HI(ads) → H(ads) + I(ads) over Mo(110) at 12.5 nm⁻² CO precoverage (in-plane cell area 1.12 nm²) was studied in r2SCAN+rVV10//rev-vdW-DF2 (remark: the same calculation in rev-vdW-DF2 missed its lab check on clean surfaces' barriers; the clean surface was searched harder than the layer; the saddle is mainly another motion than the bond's breaking; it binds differently on the clean surface; the clean surface's value is doubtful), where its transition-state energy relative to that on the clean surface, both referenced to the gas phase equals 1.22 eV. the elementary step Ir(CH2CHCH2)3* + H* ⟶ Ir(CH2CHCH2)2* + CH3CHCH2* on H-precovered Ir(211) at 5.5 H per nm² (in-plane cell area 1.82 nm²) was studied in optB88-vdW//rev-vdW-DF2 (remark: the same calculation in rev-vdW-DF2 missed its lab check on clean surfaces' barriers; only an estimate, as no saddle converged; the clean surface's cell may differ in width; the clean surface's value is doubtful), where its transition-state energy relative to that on the clean surface, both referenced to the gas phase equals 1.80 eV. CH3CH2OH* → CH3CH2O* + H* on Ru(0001) with 1.3 2,3-dimethylbutadiene molecules per nm² preadsorbed (1.59 nm² cell, dmbd: 2,3-dimethylbutadiene) was studied in RPBE//rev-vdW-DF2 (remark: the clean surface's cell may differ in width), where its transition-state energy relative to that on the clean surface, both referenced to the gas phase equals 0.11 eV. Rh(acac)(CO)2(a) → Rh(CO)2(a) + acac(a) on Zn-covered Rh(111), 15.9 Zn per nm² (1.57 nm² cell, acac: acetylacetonate) was studied in RPBE//rev-vdW-DF2 (remark: the saddle is mainly another motion than the bond's breaking; it binds differently on the clean surface), where its transition-state energy relative to that on the clean surface, both referenced to the gas phase equals 0.83 eV.